DFT results

compound, symmetry, system, method, result
γ-TiAl, P4/mmm, -, PBE, ρ0λ within the basal plane 8.250 10⁻¹⁶ Ω m²; out-of-plane (c-axis) ρλ product 10.34 10⁻¹⁶ Ω m²
TaReMoP3, "P-6, No. 174", -, PBEsol, ρ0λ within the basal plane 36.98 10⁻¹⁶ Ω m²; out-of-plane (c-axis) ρλ product 15.89 10⁻¹⁶ Ω m²; Poisson's ratio (Voigt–Reuss–Hill average) 0.262; longitudinal acoustic velocity (polycrystalline average) 6.302 km s⁻¹; S-wave velocity of the polycrystalline material 3.579 km s⁻¹; Debye temperature from elastic wave velocities 486.8 K
L12 Pt3Sn, Pm-3m, +1% biaxial strain in the (001) plane, PBEsol, ρ0λ within the basal plane 37.66 10⁻¹⁶ Ω m²; out-of-plane (c-axis) ρλ product 26.72 10⁻¹⁶ Ω m²; strain energy 2.481 meV/atom; average in-plane stress (σxx + σyy)/2 (tensile > 0) 2.350 GPa
α-titanium, "P6_3/mmc, No. 194", +0.8% biaxial strain in the (0001) plane, AM05, ρ0λ within the basal plane 11.99 10⁻¹⁶ Ω m²; out-of-plane (c-axis) ρλ product 10.14 10⁻¹⁶ Ω m²; strain energy 1.194 meV/atom; average in-plane stress (σxx + σyy)/2 (tensile > 0) 1.565 GPa
Cu3Au-type PtCu3, -, "+2.4% uniaxial strain along [001], other dimensions held", r2SCAN, ρ0λ within the basal plane 8.906 10⁻¹⁶ Ω m²; out-of-plane (c-axis) ρλ product 9.192 10⁻¹⁶ Ω m²; strain energy 4.982 meV/atom; uniaxial normal stress (compression negative) 5.266 GPa
β-lanthanum, -, +2% biaxial strain in the (001) plane, r2SCAN, ρ0λ within the basal plane 8.112 10⁻¹⁶ Ω m²; out-of-plane (c-axis) ρλ product 8.208 10⁻¹⁶ Ω m²; average in-plane stress (σxx + σyy)/2 (tensile > 0) 0.555 GPa
kotulskite (palladium monotelluride), -, +1.5% biaxial strain in the (0001) plane, PBEsol, ρ0λ within the basal plane 11.43 10⁻¹⁶ Ω m²; out-of-plane (c-axis) ρλ product 6.928 10⁻¹⁶ Ω m²; strain energy 5.280 meV/atom; average in-plane stress (σxx + σyy)/2 (tensile > 0) 2.680 GPa
body-centered cubic barium metal, -, "+2.4% uniaxial strain along [111], other dimensions held", LDA, ρ0λ within the basal plane 21.92 10⁻¹⁶ Ω m²; out-of-plane (c-axis) ρλ product 21.66 10⁻¹⁶ Ω m²; strain energy 3.417 meV/atom; uniaxial normal stress (compression negative) 0.873 GPa